optB88-vdW//rev-vdW-DF2 gives Al(CH3CH(CH2)CH3)2(acac) adsorbed on Al-terminated NiAl(100) (acac: acetylacetonate) (remark: the same calculation in rev-vdW-DF2 missed its lab check on binding energies) a harmonic free energy of adsorption at 10 Pa and 200 °C of -1.99 eV, a harmonic free energy of adsorption at 10 Pa and 300 °C of -1.64 eV and a harmonic free energy of adsorption at 10 Pa and 400 °C of -1.29 eV.
optB88-vdW//rev-vdW-DF2 gives CH3CHCHC(CH3)O on the Al/Ru-terminated (110) surface of RuAl (remark: the same calculation in rev-vdW-DF2 missed its lab check on binding energies) a harmonic free energy of adsorption at 10 Pa and 200 °C of -0.90 eV, a harmonic free energy of adsorption at 10 Pa and 300 °C of -0.60 eV and a harmonic free energy of adsorption at 10 Pa and 400 °C of -0.29 eV.
optB88-vdW//rev-vdW-DF2 predicts that H2O adsorbed on Hf/N-terminated HfN(100) (remark: the same calculation in rev-vdW-DF2 missed its lab check on binding energies) has a harmonic free energy of adsorption at 10 Pa and 200 °C of 0.24 eV, a harmonic free energy of adsorption at 10 Pa and 300 °C of 0.45 eV and a harmonic free energy of adsorption at 10 Pa and 400 °C of 0.66 eV.
optB88-vdW//rev-vdW-DF2 gives Al(N(CH3)2)2(CH3) adsorbed on Al-terminated D023-ZrAl3(110) (remark: the same calculation in rev-vdW-DF2 missed its lab check on binding energies) a harmonic free energy of adsorption at 10 Pa and 200 °C of -1.20 eV, a harmonic free energy of adsorption at 10 Pa and 300 °C of -0.87 eV and a harmonic free energy of adsorption at 10 Pa and 400 °C of -0.54 eV.
r2SCAN+rVV10//rev-vdW-DF2 gives cyclo[CH2CH2CHCHCHCHCHCH]/η2-CuAl(001), Al/Cu termination, axes b < c < a (remark: the same calculation in rev-vdW-DF2 missed its lab check on binding energies) a harmonic free energy of adsorption at 10 Pa and 200 °C of -1.39 eV, a harmonic free energy of adsorption at 10 Pa and 300 °C of -1.10 eV and a harmonic free energy of adsorption at 10 Pa and 400 °C of -0.81 eV.
rev-vdW-DF2 predicts that Ir(CH2CHCHCH2)Cp adsorbed on Ir(100) (remark: this method missed its lab check on binding energies) has a harmonic free energy of adsorption at 10 Pa and 200 °C of -0.21 eV, a harmonic free energy of adsorption at 10 Pa and 300 °C of 0.06 eV and a harmonic free energy of adsorption at 10 Pa and 400 °C of 0.32 eV.
optB88-vdW//rev-vdW-DF2 predicts that CH3C(CH2)NH2 adsorbed on the (010) surface of NiSi with mixed Ni/Si termination (lattice parameters b < a < c) (remark: the same calculation in rev-vdW-DF2 missed its lab check on binding energies) has a harmonic free energy of adsorption at 10 Pa and 200 °C of -0.87 eV, a harmonic free energy of adsorption at 10 Pa and 300 °C of -0.56 eV and a harmonic free energy of adsorption at 10 Pa and 400 °C of -0.25 eV.
optB88-vdW//rev-vdW-DF2 predicts that CH3CH(CH3)NCHCH3 on the Co/Si-terminated (110) surface of CoSi2 (remark: the same calculation in rev-vdW-DF2 missed its lab check on binding energies) has a harmonic free energy of adsorption at 10 Pa and 200 °C of -0.38 eV, a harmonic free energy of adsorption at 10 Pa and 300 °C of -0.09 eV and a harmonic free energy of adsorption at 10 Pa and 400 °C of 0.20 eV.
optB88-vdW//rev-vdW-DF2 gives AlH(CH3)Cl adsorbed on Al-terminated Ni2Al3(10-11) (remark: the same calculation in rev-vdW-DF2 missed its lab check on binding energies) a harmonic free energy of adsorption at 10 Pa and 200 °C of -1.00 eV, a harmonic free energy of adsorption at 10 Pa and 300 °C of -0.74 eV and a harmonic free energy of adsorption at 10 Pa and 400 °C of -0.47 eV.
optB88-vdW//rev-vdW-DF2 predicts that adsorbed Al(CH3)2Cl on Rh(100) (remark: the same calculation in rev-vdW-DF2 missed its lab check on binding energies; some starts fell apart, so it may be short-lived) has a harmonic free energy of adsorption at 10 Pa and 200 °C of -0.77 eV, a harmonic free energy of adsorption at 10 Pa and 300 °C of -0.49 eV and a harmonic free energy of adsorption at 10 Pa and 400 °C of -0.21 eV.
rev-vdW-DF2 gives AlH2(iPr-amd) adsorbed on Al-terminated θ-CuAl2(001) (iPr-amd: N,N'-diisopropylacetamidinate) (remark: this method missed its lab check on binding energies) a harmonic free energy of adsorption at 10 Pa and 200 °C of -0.19 eV and a harmonic free energy of adsorption at 10 Pa and 300 °C of 0.17 eV.
optB88-vdW//rev-vdW-DF2 predicts that Al(Me-amd)(CH3)2* on Co(0001) (Me-amd: N,N'-dimethylacetamidinate) (remark: the same calculation in rev-vdW-DF2 missed its lab check on binding energies) has a harmonic free energy of adsorption at 10 Pa and 200 °C of -0.10 eV and a harmonic free energy of adsorption at 10 Pa and 300 °C of 0.23 eV.
r2SCAN+rVV10//rev-vdW-DF2 predicts that adsorbed Pt(CH2CHCH2)2 on Pt(111) (remark: the same calculation in rev-vdW-DF2 missed its lab check on binding energies) has a harmonic free energy of adsorption at 10 Pa and 200 °C of -2.38 eV, a harmonic free energy of adsorption at 10 Pa and 300 °C of -2.07 eV and a harmonic free energy of adsorption at 10 Pa and 400 °C of -1.77 eV.
r2SCAN+rVV10//rev-vdW-DF2 gives Sc(Me-amd)Cp2 adsorbed on Sc/Si-terminated ScSi(010) (axes c < a < b) (Me-amd: N,N'-dimethylacetamidinate) (remark: the same calculation in rev-vdW-DF2 missed its lab check on binding energies; an adsorbate's ring lies on the surface, and has nearly left its metal; some starts fell apart, so it may be short-lived) a harmonic free energy of adsorption at 10 Pa and 200 °C of -0.94 eV, a harmonic free energy of adsorption at 10 Pa and 300 °C of -0.57 eV and a harmonic free energy of adsorption at 10 Pa and 400 °C of -0.21 eV.